Computed values

At the r²SCANh level, MgCdHg2Se4 [P3m1] (-3% biaxial strain in the (0001) plane) shows a theoretical Eg (direct) of 0.522 eV. According to PBEsol0, CsKTeSe [P3m1] has a theoretical Eg (direct) of 2.385 eV.